DFT results

Crystal, Space group, Theory, Remark, Formation enthalpy [eV atom⁻¹]
hexagonal CaRuO3 (calcium ruthenium trioxide), "P6322, no. 182", HSE06 hybrid DFT, -, -1.78
rhombohedral Sr3In4O9, "R32, no. 155", DFT (PBEsol), -, -2.09
TaIr, I41/amd, DFT-LDA, doubtful: it includes the strain energy of another functional's geometry, -0.50
hexagonal ordered NaSe0.5S0.5, "P63mc, no. 186", PBEsol+D3, -, -0.89
monoclinic Sn2GeTe3Se, "Cm, no. 8", DFT-LDA, -, -0.15
K4Ba4Hg4Bi3Sb, P-43m, SevenNet-l3i5 (machine-learned potential), -, -0.62
tetragonal ZnAl, "P4/nmm, no. 129", HSE06 hybrid DFT, doubtful: it includes the strain energy of another functional's geometry, 0.03
tetragonal V2CoPd, "P4/mmm, no. 123", WC, doubtful: it includes the strain energy of another functional's geometry, -0.20
monoclinic Nb2V2B3, "C2/m, no. 12", HSE06 hybrid DFT, -, -0.52
tetragonal ordered Mg0.5Zn0.5O, "P-4m2, no. 115", DFT-LDA, doubtful: it includes the strain energy of another functional's geometry, -2.17
monoclinic ordered BaScAuTe1.5Se1.5, "Pm, no. 6", DFT (PBEsol), -, -1.23
hexagonal Sc2GeTe, "P63/mmc, no. 194", r2SCAN meta-GGA, -, -1.22
Ca2LaBiO6, R-3, r2SCAN+D3(BJ)-ATM, -, -2.62
cubic CoNiAs, "F-43m, no. 216", HSE06 hybrid DFT, doubtful: it includes the strain energy of another functional's geometry, -0.01
monoclinic InGa5TeSe2S3, "Cm, no. 8", r2SCAN+rVV10, doubtful: it includes the strain energy of another functional's geometry, -0.66
triclinic ordered Pb2CdO2Br0.5Cl1.5, "P1, no. 1", rVV10, -, -1.35